DFT results

a-SiO2, surface OH number density = 4.1 per nm², etch step (*O)2Si(OH)2 + HF(g) + H2O(g) → (*O)SiF(OH)2 + *OH + H2O(g) (HF breaking the Si-O back bond, with H2O as the proton's relay), at a site where one Si atom starts bonded to O at 1.60, O at 1.63, O at 1.64, O at 1.64 Å, 1.45 nm² cell; ωB97M-V//r2SCAN+rVV10 (remark: not checked against measurements; one patch of a glass that a learned potential made; one site of one small amorphous model; the surface is metastable, as it has a lower form); co-adsorption energy of both molecules before reaction (negative if bound): -1.28 eV; reaction energy (from the separated reactants to the separated products): -0.53 eV; reaction energy (from the separated reactants to the separated products, at the best site found): -0.76 eV; reaction energy (from the separated reactants to the adsorbed products, before desorption): -1.14 eV